DFT results

formula, symmetry, case, theory, remark, result, observed
Pt2GeSi, Pmn21, "(100) surface, 5.4 Å film", RPBE, doubtful, mean density of states in a window of roughly ±0.2 eV centred on EF 0.449 states/eV per atom, -
SnSi2Ge3, "P3m1, trigonal", "neutral Ge on the Sn site, 24-atom cell, from the pure elements", PET-OMat-S (machine-learned potential), -, E_f -0.29 eV, -
TiAs, "P63/mmc, hexagonal", "neutral As-site vacancy (site 2 of 2), 32-atom cell", PBE, -, mean density of states in a window of roughly ±0.4 eV centred on EF 0.636 states/eV per atom, -
ordered Cd0.25Hg0.75Se0.5Te0.5, "Cmm2, orthorhombic", -, PBEsol, doubtful: it includes the strain energy of another functional's geometry, E_f -0.24 eV/atom, -
SrCu2Sb2, "P4/nmm, tetragonal", "(100) facet, 9.2 Å film", PBE, -, average nearest-neighbor distance ⟨dNN⟩ 2.756 Å; slab thickness between the outermost nuclei 7.283 Å; shortest nearest-neighbor distance 2.584 Å, -
α-quartz SiO2, "P3121, trigonal", "(0001) facet, 5.5 Å film", HSE06+D3(BJ), -, ionization potential (IP) 9.49 eV, SiO2 (amorphous): ionisation energy 9.4 eV
B20 CoGe, -, -, SevenNet-0 (machine-learned potential), -, cell volume per atom 12.6 A^3/atom, -
ZrWMo2Se2Te6, "Pm, monoclinic", -, LDA, -, mean density of states in a window of roughly ±0.4 eV centred on EF 0.445 states/eV per atom, -
YTaSi2, "Pmc21, orthorhombic", "(010) facet, 10.6 Å film", PBE, -, work function 3.29 eV, -
tetragonal rutile SnO2, -, "In substituting for Sn, 1 in 8", PET-OMAD-S (machine-learned potential), -, energy of substitution 1.95 eV, -
C, "Fmmm, orthorhombic", "isolated sheet, 5 layers", PBE0, -, calculated E_gap 0.00 eV, "C (graphene, P6/mmm): band gap 0.0 eV (monolayer)"
LiCu2Sn, "P63/mmc, hexagonal", "(10-10) facet, 10.9 Å film", LDA, -, mean density of states in a window of roughly ±0.2 eV centred on EF 0.351 states/eV per atom, -
C15 HfV2, Fd-3m, "W substituting for V, 1 in 16", PBE, doubtful, mean density of states in a window of roughly ±0.4 eV centred on EF 1.755 states/eV per atom, -
orthorhombic PdS2, "Pbca, orthorhombic", "isolated sheet, 2 layers", LDA, -, conduction band minimum below the vacuum level 4.92 eV, -
B20 PtAl, "P213, cubic", -, r2SCAN, -, mean density of states in a window of roughly ±0.4 eV centred on EF 0.227 states/eV per atom, -
α-Zr, "P63/mmc, hexagonal", -, PBE, -, mean density of states in a window of roughly ±0.2 eV centred on EF 0.998 states/eV per atom, -